At the MACE-MPA-0 (machine-learned potential) level, Ru7Al3 (C2/m, no. 12) (under an applied pressure of 2 GPa) shows a volume per atom of 13.9 A^3/atom.